DFT results

A tin substitutional on iron in Al6Fe (Cmcm) (16.7% Sn substitution) was studied in r2SCAN meta-GGA, where its lattice parameter along the a axis equals 7.494 Å, its b equals 6.532 Å, its unit-cell edge length c equals 8.755 Å, its ⟨d_NN⟩ (dopant site, 10-fold coordination) equals 2.790 Å and its ΔV/V (per-atom volumes) equals 4.398 %.
Within r2SCAN+rVV10, CrW2Se4Te2 (P3m1) (remark: not the ground state; doubtful) is found to have a lattice parameter along the a axis of 3.346 Å and a unit-cell edge length c of 20.77 Å.